- wurtzite AlAs (space group P63mc): HSE06@PBE calculated direct band gap 2.490 eV; vs experiment: AlAs (F-43m): smallest direct gap = 3.02 eV
- CoSb₆S₂ (space group #189): DFT-PBEsol volume per atom 22.4 Å3/atom
- rubidium niobate (space group #99), same cell size and shape as KNbO₃: GW (G0W0@PBE) calculated electronic band gap 2.60 eV
- CuAu-ordered InGaSb2 (space group P-4m2), +5.4% shear strain between [110] and [001]: CHGNet 0.3.0 (machine-learned potential) (remark: without LO-TO splitting) top zone-centre optical mode 130 cm-1